Task: estimate the r²SCAN result for alpha-Sn2P2O7.
Answer: bulk modulus 26 GPa

Task: estimate the r²SCAN result for orthorhombic Ti3PdPt2In2Al (space group Amm2).
Answer: states at Fermi level with spin-orbit coupling 0.22 per eV per atom

Q: What does r2SCAN shifted to the HSE06 gap give for tetragonal Ra2CuAmO6 (space group I4/mmm)?
A: The refractive index at 589 nm (across c) is 3.32 and the refractive index at 589 nm (along c) is 2.51.

Q: What does r²SCAN give for CaAg10Al2 (space group Fmmm)?
A: The absorption of a small sphere in water (400 to 700 nm) is 21 μm²/μm³ and the absorption of a small sphere in water (700 to 1350 nm) is 2.5 μm²/μm³.

Q: What does r2SCAN+rVV10 give for monoclinic Ca3P (space group P21/m)?
A: The formation energy is -0.76 eV/atom.

Q: What does r2SCAN+rVV10 give for tetragonal EuBi3O4Cl3 (space group I4mm)?
A: The calculated band gap is 0.00 eV.

Task: estimate the r²SCAN result for MgHfAuIn (space group P4mm).
Answer: mean Bader charge (Mg) 1.57 e, mean Bader charge (Hf) 1.21 e, mean Bader charge (Au) -1.79 e and mean Bader charge (In) -0.99 e

Task: estimate the r²SCAN result for tetragonal La2Pt3CuSi4 (space group P-4m2).
Answer: mean interband ε2 from 800 to 2500 nm 27

Q: What does r²SCAN give for tetragonal MgTi (space group P4/nmm)?
A: The interband ε2 (0.5 eV) is 30, the interband ε2 (0.75 eV) is 44, the interband ε2 (1 eV) is 48, the interband ε2 (1.25 eV) is 40, the interband ε2 (1.5 eV) is 38 and the interband ε2 (2 eV) is 33.

Q: What does HSE give for rhombohedral K3Ho3ZrSe8 (space group R-3m) (remark: 4f levels left out)?
A: The calculated least direct gap is 2.16 eV.

Task: estimate the r²SCAN result for EuRhF6 (space group P-1).
Answer: energy above hull 56 meV/atom, cohesive energy 4.46 eV/atom and density 5.16 g/cm³

Task: estimate the r²SCAN result for monoclinic Rb2CeUN4 (space group P2/m).
Answer: elastic constant (C44) 23.1 GPa, elastic constant (C55) 20.1 GPa, elastic constant (C66) 45.6 GPa, elastic constant (C15) 3.2 GPa, elastic constant (C25) -4.3 GPa and elastic constant (C35) -1.6 GPa